DFT results

compound; case; method; remark; (0/-1) charge transition level above the VBM of 4H-SiC [eV]; (0/-2) charge transition level above the VBM of 4H-SiC [eV]
O interstitial at SiO₂/4H-SiC interfaces on the two polar faces; interface 1, SiO₂ against the Si face ((0001)) of 4H-SiC, 0.3 Å into the 4H-SiC, bonded to 1 C and 1 Si when charged 0, to 4 Si when charged -2; DFT (r2SCAN); "one site in one model; one charge is only metastable; its depth differs with its charge; the same calculation in HSE06 missed its lab check"; 5.46; 3.11